W35C37 (#8) was studied in DFT (LDA), where its formation energy equals -0.15 eV atom⁻¹. Within r²SCAN+rVV10, RbK2BiSe3 (P213) is found to have a formation energy of -1.14 eV atom⁻¹. LiAgAl2Se4 (I-4) was studied in r²SCAN+rVV10, where its formation energy equals -0.98 eV atom⁻¹. Th3UC4 (#65) was studied in DFT (r2SCAN), where its formation energy equals -0.36 eV atom⁻¹. Within DFT (r2SCAN), LaRh2P2 (#129) is found to have a formation energy of -1.23 eV atom⁻¹. Within DFT (r2SCAN), Co15Ge2Si3 (P4/mmm) is found to have a formation energy of -0.13 eV atom⁻¹. Within r²SCAN+rVV10, Zr8Si7Te9 (P-4m2) is found to have a formation energy of -0.90 eV atom⁻¹. HfZrSe (#129) was studied in DFT (r2SCAN), where its formation energy equals -0.88 eV atom⁻¹. Na2W3S4 (R-3) was studied in DFT (r2SCAN), where its formation energy equals -0.77 eV atom⁻¹. Within DFT (r2SCAN), PbMg39O40 (#69) is found to have a formation energy of -2.91 eV atom⁻¹. Within DFT (r2SCAN), LaYRu4Si4 (P4/nmm) is found to have a formation energy of -0.95 eV atom⁻¹. Within DFT (r2SCAN), TiIr2Zn (#225) is found to have a formation energy of -0.80 eV atom⁻¹. Ti8O2N3 (C2/m) was studied in DFT (r2SCAN), where its formation energy equals -1.80 eV atom⁻¹. Sr2PdPtO6 (#11) was studied in r²SCAN+rVV10, where its formation energy equals -1.72 eV atom⁻¹. Within hybrid DFT (HSE06), Cs2WNIBr4 (#107) is found to have a formation energy of -1.04 eV atom⁻¹. Zr3Te2 (#139) was studied in r²SCAN+rVV10, where its formation energy equals -0.85 eV atom⁻¹.